Simulation summary

Q: What does rev-vdW-DF2//r²SCAN+rVV10 give for the reaction C8H11O3Si* + H* → C8H12O3Si at a full inhibitor layer of trimethoxy(phenyl)silane (bound by SiPh(OMe)3 + H* → SiC8H11O2* + CH4O; 2.5 per nm²) on amorphous HfO₂ surface bearing 6.7 OH groups per nm² (simulation cell cross-section 1.19 nm²) (remark: r2SCAN+rVV10 missed its lab check on layers' densities and losses; an unconfirmed saddle; one patch of a glass that a learned potential made)?
A: The activation barrier is 1.10 eV.

Task: estimate the transition-state theory on r²SCAN+rVV10 result for tris(methylcyclopentadienyl)yttrium adsorbed on a full inhibitor layer of (dimethylamino)trimethylsilane (bound by SiMe3(NMe2) → SiC5H14N* + ½ H2; 2.0 per nm²), less one molecule per cell, on clean (110) surface of tungsten (simulation cell cross-section 1.48 nm²) (remark: not checked against measurements; with estimated vibrations).
Answer: Arrhenius activation energy of molecular desorption (250 °C) 2.79 eV, log10 of the prefactor of molecular desorption in s⁻¹ (250 °C) 19.9, log10 of the rate constant of molecular desorption in s⁻¹ (150 °C) -13.4, log10 of the rate constant of molecular desorption in s⁻¹ (250 °C) -7.0 and log10 of the rate constant of molecular desorption in s⁻¹ (350 °C) -2.7